First-principles data

compound; space group; case; method; result
ordered Zr₀.₂₅Hf₀.₇₅O₂; P2/m; -; SevenNet-0 (machine-learned potential); volume 12.9 Å³ per atom
epsilon-InSe; -; (0001) biaxial strain, ε = -2.4%; PBE+D3(BJ); strain normal to the (0001) plane 1.764 %
Ni₂Ge; P6₃/mmc; pressure: 5 GPa; rVV10; density of states within about 0.2 eV of the Fermi level 0.591 states/eV per atom
tetragonal SnK₂Br₆; -; -1% [100] uniaxial strain; MACE-MPA-0 (machine-learned potential); "energy relative to the unstrained cell 0.103 meV/atom; uniaxial stress, positive in tension -0.092 GPa"